[HSE06 with spin–orbit coupling] Bi2Ba5O10 [Cc], free holes (remark: The holes are so heavy that they may hop rather than move in bands, which the calculation assumes): Seebeck coefficient S at T = 300 K and doping concentration 1e+18 cm⁻³ = 796 μV K⁻¹, Seebeck coefficient S at T = 300 K and doping concentration 1e+19 cm⁻³ = 598 μV K⁻¹, Seebeck coefficient S at T = 300 K and doping concentration 1e+20 cm⁻³ = 399 μV K⁻¹, Seebeck coefficient S at T = 300 K and doping concentration 1e+21 cm⁻³ = 203 μV K⁻¹
[r2SCAN meta-GGA] IrRhMoV [Pmmm]: highest pure quadrupole resonance frequency of molybdenum = 0.194 MHz, iridium electric field gradient (V_zz) = 3.84 ×10²¹ V/m², asymmetry parameter η of the Ir EFG tensor = 0.49
[HSE06 with spin–orbit coupling] palladinite (palladium oxide), mobile electrons: Seebeck coefficient S at T = 600 K and doping concentration 1e+18 cm⁻³ = -629 μV K⁻¹, Seebeck coefficient S at T = 600 K and doping concentration 1e+19 cm⁻³ = -433 μV K⁻¹, Seebeck coefficient S at T = 600 K and doping concentration 1e+20 cm⁻³ = -240 μV K⁻¹, Seebeck coefficient S at T = 600 K and doping concentration 1e+21 cm⁻³ = -80 μV K⁻¹
[r2SCAN with HSE06 band edges] Zn2GeSiN4 [I-4], V_{Ge}: unpaired electron count at charge -2 = 2
[r2SCAN+rVV10 with HSE06 band edges] AgVO3·H2O [Pnma], Cl_{O}, site 4c at 0.2 0.25 0.23, in the growth that favours it most (remark: further charges may be stable): defect formation energy at the valence band maximum (q = +1) = -0.71 eV
[r2SCAN meta-GGA] Cs2Hg3CdF12 [R-3m]: mercury electric field gradient (V_zz) = -6.95 ×10²¹ V/m², asymmetry parameter η of the Hg EFG tensor = 0.31
[r2SCAN+rVV10] U2Rb3S7 [C2/m]: net magnetization = 0.1 Bohr magnetons per atom
[HSE06 hybrid DFT] alpha-quartz germanium dioxide [P3121], P_{Ge}-F_{O} pair (remark: F_O–P_Ge(0) has rearranged away from the named sites): metastable charge-state transition level (+/0) referenced to the VBM = 3.09 eV, metastable donor ionization energy (+/0) = 2.46 eV
[r2SCAN+rVV10] I4/mmm Ca4Bi2O(001) on Pm-3m K3AuO(100): work of separation per unit area = 0.97 J/m^2
[r2SCAN meta-GGA] AgCu2IrCl8 [P-1], 193Ir Mössbauer spectrum: electric quadrupole splitting at the iridium nucleus = 1.59 mm/s, iridium electric field gradient (V_zz) = 9.46 ×10²¹ V/m², asymmetry parameter η of the Ir EFG tensor = 0.76
[r2SCAN meta-GGA] Ga4PtIrSc2 [Amm2]: iridium electric field gradient (V_zz) = 11.6 ×10²¹ V/m², asymmetry parameter η of the Ir EFG tensor = 0.05, absolute value of eQV_zz/h at the iridium nucleus = 229 MHz, highest pure quadrupole resonance frequency of iridium = 115 MHz, platinum electric field gradient (V_zz) = 16.0 ×10²¹ V/m², asymmetry parameter η of the Pt EFG tensor = 0.17
[HSE06 with spin–orbit coupling] Ru4Al3B2 [P4/mmm], electrons: Seebeck coefficient S at T = 300 K and doping concentration 1e+21 cm⁻³ = -1 μV K⁻¹
[HSE06 with spin–orbit coupling] SnRb2As2 [Ibam], free holes: Seebeck coefficient S at T = 600 K and doping concentration 1e+18 cm⁻³ = 660 μV K⁻¹, Seebeck coefficient S at T = 600 K and doping concentration 1e+19 cm⁻³ = 462 μV K⁻¹, Seebeck coefficient S at T = 600 K and doping concentration 1e+20 cm⁻³ = 271 μV K⁻¹, Seebeck coefficient S at T = 600 K and doping concentration 1e+21 cm⁻³ = 116 μV K⁻¹
[r2SCAN with spin–orbit coupling] Ni2Co [C2/m]: cobalt orbital moment m_orb for the [1 0 −0.60] spin direction = 0.079 Bohr magnetons, cobalt orbital moment m_orb for the [0.37 0 1] spin direction = 0.077 Bohr magnetons
[r2SCAN meta-GGA] Pt9HfMg2 [P4/mmm]: absolute value of eQV_zz/h at the hafnium nucleus = 154 MHz, highest pure quadrupole resonance frequency of hafnium = 33.0 MHz
[r2SCAN meta-GGA] Au2ScSi [Cmcm]: absolute value of eQV_zz/h at the gold nucleus = 112 MHz, highest pure quadrupole resonance frequency of gold = 61.5 MHz
[r2SCAN with spin–orbit coupling] CsMnH3 [P63/mmc]: magnetic anisotropy constant K = -0.11 MJ/m³, MAE = -0.062 meV per magnetic atom
[r2SCAN meta-GGA] Gd2Si2O7 [P21/c], neutral Si vacancy, site 4e at 0.21 0.58 0.39, Si-rich: unrelaxed defect formation energy = 14.91 eV, change in net magnetic moment = 2 Bohr magnetons
[r2SCAN with spin–orbit coupling] Sc2VFe3 [P63/mmc]: magnetic anisotropy constant K = 0.14 MJ/m³, MAE = 0.020 meV per magnetic atom, μ₀H_K = 1.1 T, magnetic hardness parameter κ = 1.26, theoretical (BH)_max = 22 kJ/m³
[r2SCAN+rVV10 with HSE06 band edges] YN(100) (Fm-3m)/KBiS2(11-20) (R-3m) heterointerface (remark: this method missed its lab check): conduction band step from the substrate to the film = 0.70 eV
[r2SCAN meta-GGA] IrCaBO5 [P-1]: boron electric field gradient (V_zz) = -0.45 ×10²¹ V/m²
[r2SCAN+rVV10] Dy2O2Te(101) (I4/mmm) grown on Si(111) (Fd-3m): work of separation per unit area = 1.19 J/m^2, interfacial dipole = -1.98 eV
[r2SCAN meta-GGA] MgS (magnesium sulfide) [R3m] (remark: signs depend on the cell's orientation): NLO coefficient d33 = 0.32 pm/V
[r2SCAN with HSE06 band edges] Hf3SiO8 [I-42m], Nb_{Hf}, site 4d at 0 0.5 0.25: PL FWHM (300 K, hole capture, initial charge 0) = 0.67 eV